Q: What does ωB97M-V/SMD//B3LYP-D4 give for the aqueous-phase TS2 for Si-N bond dissociation of the silicon nitride cluster Si(NHSiH₃)₂(NH₂)-NHSiH₃ by HF₂⁻ accompanied by NH₄⁺ (3 further explicit waters, etchant at 1 mol/L, its parts already together, associative path; at this point: H transfer)?
A: The Si-N Wiberg bond order (bond to the leaving group) is 0.60, the IAO atomic charge at the Si centre is 1.75 e and the leaving N atom charge (IAO) is -1.04 e.

Task: estimate the ωB97M-V/SMD//B3LYP-D4 result for the third transition state in the aqueous cleavage of the Si-N bond of Si(OPO(OH)2)(OH)2-NHSiH3 (a cluster model of nitride in phosphoric acid) by HF with H3PO4 (3 further explicit waters, etchant at 1 mol/L, its parts already together, associative path; at this point: Si-O breaks).
Answer: Si-N Wiberg bond order (bond to the leaving group) 0.52, IAO atomic charge at the Si centre 1.89 e and leaving N atom charge (IAO) -0.94 e

Task: estimate the ωB97M-V/SMD//B3LYP-D4 result for the fourth intermediate in the aqueous cleavage of the Si-N bond of Si(NH2)F2-NHSiH3 (a cluster model of silicon nitride) by H2F3⁻ (3 further explicit waters, etchant at 1 mol/L, associative path; at this point: adduct).
Answer: Si-N Wiberg bond order (bond to the leaving group) 0.42, IAO atomic charge at the Si centre 1.91 e, leaving N atom charge (IAO) -0.93 e and Si–O Wiberg index for the newly created bond 0.60

Task: estimate the ωB97M-V/SMD//B3LYP-D4 result for the fourth transition state in the aqueous cleavage of the Si-N bond of Si(NH2)3-NHSiH3 (a cluster model of silicon nitride) by HF with H3PO4 (3 further explicit waters, etchant at 1 mol/L, its parts already together, associative path; at this point: H transfer).
Answer: Si-N Wiberg bond order (bond to the leaving group) 0.57 and leaving N atom charge (IAO) -1.07 e

Task: estimate the ωB97M-V/SMD//B3LYP-D4 result for the first transition state in aqueous cleavage of the Si-N bond of Si(OH)₂F-NHSiH₃ (cluster model of silicon nitride) by H₃PO₄ with H₃O⁺ (3 further explicit waters, etchant at 1 mol/L, its parts already together, associative path; at this point: Si-O forms).
Answer: Si-N Wiberg bond order (bond to the leaving group) 0.57, IAO atomic charge at the Si centre 1.96 e, leaving N atom charge (IAO) -0.96 e and Si-O WBO (bond being formed) 0.16

Task: estimate the ωB97M-V/SMD//B3LYP-D4 result for the fourth intermediate in the aqueous cleavage of the Si-N bond of Si(NH2)2(OH)-NHSiH3 (a cluster model of silicon nitride) by water (6 further explicit waters, in pure water, associative path; at this point: adduct).
Answer: Si-N Wiberg bond order (bond to the leaving group) 0.45, IAO atomic charge at the Si centre 1.77 e and leaving N atom charge (IAO) -0.93 e

Q: What does ωB97M-V/SMD//B3LYP-D4 give for the third intermediate in the aqueous cleavage of the Si-N bond of SiF3-NHSiH3 (a cluster model of silicon nitride) by water (2 further explicit waters, in pure water, associative path; at this point: adduct)?
A: The Si-N Wiberg bond order (bond to the leaving group) is 0.77, the IAO atomic charge at the Si centre is 1.97 e, the leaving N atom charge (IAO) is -1.20 e and the Si–O Wiberg index for the newly created bond is 0.63.

Q: What does ωB97M-V/SMD//B3LYP-D4 give for the second transition state in the aqueous cleavage of the Si-N bond of Si(CH3)(OH)2-NHSiH3 (a cluster model of SiCN) by HF with HCl (3 further explicit waters, etchant at 1 mol/L, its parts already together, associative path; at this point: Si-N breaks)?
A: The Si-N Wiberg bond order (bond to the leaving group) is 0.19, the IAO atomic charge at the Si centre is 1.84 e and the leaving N atom charge (IAO) is -0.99 e.

Q: What does ωB97M-V/SMD//B3LYP-D4 give for the second intermediate in the aqueous cleavage of the Si-N bond of SiF3-N(SiH3)2 (a cluster model of silicon nitride) by H3PO4 (1 further explicit water, etchant at 1 mol/L, associative path; at this point: adduct)?
A: The Si-N Wiberg bond order (bond to the leaving group) is 0.44, the IAO atomic charge at the Si centre is 2.02 e, the leaving N atom charge (IAO) is -1.10 e and the Si–O Wiberg index for the newly created bond is 0.63.

Q: What does ωB97M-V/SMD//B3LYP-D4 give for the first intermediate in the aqueous cleavage of the Si-N bond of Si(NHSiH3)F2-NHSiH3 (a cluster model of silicon nitride) by OH⁻ with N(CH3)4⁺ (3 further explicit waters, etchant at 1 mol/L, its parts already together, associative path; at this point: adduct)?
A: The Si-N Wiberg bond order (bond to the leaving group) is 0.70, the IAO atomic charge at the Si centre is 1.85 e, the leaving N atom charge (IAO) is -1.17 e and the Si–O Wiberg index for the newly created bond is 0.67.